Simulation summary

Task: estimate the r2SCAN meta-GGA result for Nb2CN (Cmc21).
Answer: lattice constant a 5.723 Å, lattice constant b 6.003 Å and lattice constant c 5.206 Å

Task: estimate the HSE06+D3 result for TiSn2S6 (P-31m).
Answer: lattice constant a 6.215 Å, lattice constant c 6.019 Å, density 3.940 g/cm³, mean distance to the nearest neighbour 2.476 Å and mean spacing of the layers 6.019 Å

Task: estimate the HSE06 hybrid DFT result for fluorine-site oxygen in RbScHgF6 (P312) (doped with 5.56% oxygen).
Answer: lattice constant a 5.920 Å, lattice constant c 5.854 Å and change in volume per atom 0.795 %

Task: estimate the r2SCAN meta-GGA result for SnGe (P-4m2).
Answer: lattice constant a 4.330 Å and lattice constant c 12.33 Å

Task: estimate the HSE06 hybrid DFT result for K2NiF4-type Ca2SiO4.
Answer: lattice constant a 3.569 Å and lattice constant c 11.65 Å
When Ca2SiO4 (I4/mmm) is measured, a = 3.564, c = 11.66 Å (K2NiF4 type, synthesized at 22-26 GPa, powder X-ray diffraction).

Task: estimate the DFT (PBEsol) result for CeIr2Ge2 (P4/nmm).
Answer: lattice constant a 4.205 Å, lattice constant c 10.06 Å, density 12.51 g/cm³, mean distance to the nearest neighbour 2.595 Å and shortest distance between two atoms 2.412 Å
Measurements on it find a = 4.246, c = 10.098 Å (CaBe2Ge2 type).

Q: What does r2SCAN meta-GGA give for arsenic-site gallium (3-fold site) in Cd2GeAs4 (Pnma) (site fraction 1/16)?
A: The lattice constant a is 7.247 Å, the lattice constant b is 7.557 Å, the lattice constant c is 12.85 Å, the mean distance from the doped site to its 3 nearest neighbours is 2.372 Å and the change in volume per atom is 1.330 %.

Task: estimate the r2SCAN meta-GGA result for wolframite-type ScTaO4.
Answer: lattice constant a 4.816 Å, lattice constant b 5.703 Å, lattice constant c 5.125 Å, density 6.842 g/cm³, mean distance to the nearest neighbour 1.957 Å and β of the conventional cell 91.43 °

Task: estimate the r2SCAN+D3(BJ) result for Cl substituting for S (site 3 of 3) in TaMo3S6Se2 (P-6m2) (1 in 18).
Answer: lattice constant a 3.246 Å, lattice constant c 24.82 Å, mean distance from the doped site to its 3 nearest neighbours 2.514 Å and change in volume per atom -0.028 %

Task: estimate the DFT (PBEsol) result for hafnium-site scandium (site 2 of 2) in Hf2ZrVN4 (R3m) (site fraction 1/8) (remark: doubtful: the cells may differ in a second way, such as a distortion that only some of them made, so their differences needn't come from the stated change).
Answer: lattice constant a 3.137 Å, lattice constant c 30.30 Å, mean distance from the doped site to its 6 nearest neighbours 2.220 Å and change in volume per atom -0.192 %

Q: What does r2SCAN meta-GGA give for tantalum-site zirconium in TaWMoP3 (R3) (site fraction 1/4)?
A: The lattice constant a is 5.682 Å, the lattice constant c is 9.704 Å, the mean distance from the doped site to its 6 nearest neighbours is 2.540 Å and the change in volume per atom is 1.339 %.

Q: What does r2SCAN meta-GGA give for chlorine-site sulfur in Cs2AgInCl6 (I4/mmm) (site fraction 1/18)?
A: The lattice constant a is 7.459 Å, the lattice constant c is 10.43 Å, the mean distance from the doped site to its 2 nearest neighbours is 2.503 Å and the change in volume per atom is -0.225 %.